First-principles data

Q: What does DFT-HSE06 give for InAgTe2 (010) (Pna2_1) (13.6 Å film)?
A: The mean nearest-neighbor separation is 2.766 Å, the film thickness measured between the outermost atomic centers is 12.34 Å and the shortest interatomic distance is 2.671 Å.

Task: estimate the HISS result for the (100) surface of MgLaSn (P4/nmm) (9.2 Å film).
Answer: mean density of states in a window of roughly ±0.2 eV centred on E_F 0.564 states/eV per atom

Q: What does DFT-HSE06 give for a two-dimensional structure of Cr2Te2BrI?
A: The mean density of states in a window of roughly ±0.4 eV centred on E_F is 0.108 states/eV per atom, the DOS spin polarization near E_F is 73.94 % and the highest spin magnetic moment among all atomic sites is 3.343 μB.

Q: What does rev-vdW-DF2 give for a two-dimensional structure of CoPS3 (C2/m) (1 layer)?
A: The mean density of states in a window of roughly ±0.2 eV centred on E_F is 0.348 states/eV per atom.